Calculations on CdHgZn2Se4 (P3m1) with GGA-PBEsol yield a density of 6.220 g/cm³, a mean distance to the nearest neighbour of 2.512 Å, a lattice constant a of 4.131 Å, a lattice constant c of 13.72 Å and a mean distance from the Se site to its 4 nearest neighbours of 2.548 Å.
Calculations on RuNi3Ge4 (Pm) with GGA-PBE (remark: doubtful: it includes the strain energy of another functional's geometry) yield a formation energy of -0.2 eV per atom.
Calculations on In2B4N5As (P3m1) with PBE+D3(BJ) yield a volume of 12 Å³ per atom.
With PET-OMAD-S (machine-learned potential), we obtain for Li2F (P-3m1) (uniaxial [11-20] strain of +1.6%) an energy relative to the unstrained cell of 0.697 meV/atom and a uniaxial stress, positive in tension of 1.212 GPa.
With GGA-PBE, we obtain for LuAuAl (F-43m) a lattice constant a of 6.518 Å, a density of 9.571 g/cm³ and a mean distance to the nearest neighbour of 2.822 Å.
With GGA-PBEsol, we obtain for K3Ca2SbO6 (Fddd) (shear strain of +1.12% between the [001] and [010] directions) (remark: doubtful: the k-points may have missed a band edge, or a crossing of bands) a hole mass (harmonic mean over directions) of 3.106 m_e.
With GGA-PBEsol, we obtain for CoNi3Si8 (Cmmm) (uniaxial [010] strain of +3%) a longest distance from Co to its first shell of neighbours of 2.303 Å and a mean transverse strain of -1.088 %.
With GGA-PBEsol, we obtain for In2AgCu (P-6m2) an elastic constant C13 of 64.55 GPa, an elastic constant C33 of 153.3 GPa, an elastic constant C44 of 24.77 GPa, a Drude plasma energy (mean over directions) of 7.963 eV, a Drude plasma energy (in the basal plane) of 8.137 eV and a Drude plasma energy (along c) of 7.605 eV.
Calculations on Co3Te4 (Fd-3m) ((001) in-plane biaxial strain of +1%) with SevenNet-l3i5 (machine-learned potential) yield a volume of 21 Å³ per atom.
Calculations on ordered PbZr0.5Ti0.5O3 (Pmm2) ((010) in-plane biaxial strain of +2%) with GGA-PBE yield an energy relative to the unstrained cell of 4.140 meV/atom and a mean in-plane stress, positive in tension of 2.398 GPa.
Calculations on wurtzite AlN (P63mc) with GGA-PBEsol yield a bulk modulus of 202 GPa. Measurements on it find a bulk modulus of 202 GPa (wurtzite).
Calculations on ordered WS1.5Se0.5 (P3m1) with GFN1-xTB (tight binding) yield a calculated smallest direct gap of 1.700 eV.
Calculations on Mg2Cd3Hg3S8 (P222) (on the lattice of Mg2Cd3Hg3Se8) with r²SCAN yield a mean distance to the nearest neighbour of 2.608 Å and a mean distance from the S site to its 4 nearest neighbours of 2.645 Å.
With HSE03, we obtain for Li3TaSe2Te2 (Cmm2) a calculated band gap of 2.6 eV.
With WC, we obtain for Pt2Ga (P-62m) a density of states within about 0.2 eV of the Fermi level of 0.481 states/eV per atom.
Calculations on ordered Ga0.75Al0.25P0.75As0.25 (Cm) ((001) in-plane biaxial strain of +0.8%) with GFN1-xTB (tight binding) yield a volume of 23 Å³ per atom.